1. SnGe₄C [C2]: PBEsol mean C-site bond distance (CN = 4) 2.088 Å
2. SnCSi [Cm]: PBE mean C-site bond distance (CN = 4) 2.098 Å
3. Si₇C [Cm]: r2SCAN mean C-site bond distance (CN = 4) 2.050 Å
4. CGeSi₁₀ [Cm]: PBE mean C-site bond distance (CN = 4) 2.079 Å
5. ordered CGe₀.₆Si₀.₄ [Cm]: PBE mean C-site bond distance (CN = 4) 1.900 Å
6. C₂Si₃ [C2/m]: r2SCAN mean C-site bond distance (CN = 4) 1.814 Å
7. CSi2 [Cm]: PBE mean C-site bond distance (CN = 4) 1.820 Å
8. SnC₂O₆ [C2]: PBEsol mean C-site bond distance (CN = 4) 1.396 Å
9. Sn₆CSi₃ [Cm]: r2SCAN mean C-site bond distance (CN = 4) 2.239 Å
10. Ge₁₃C₃ [Cm]: PBEsol mean C-site bond distance (CN = 4) 2.104 Å
11. CSi₂N₄ [P2₁/m]: PBEsol mean C-site bond distance (CN = 4) 1.524 Å
12. Sn₂CSi₅ [Pm]: PBE mean C-site bond distance (CN = 4) 2.113 Å
13. carbon dioxide [C2/c]: r2SCAN mean C-site bond distance (CN = 4) 1.387 Å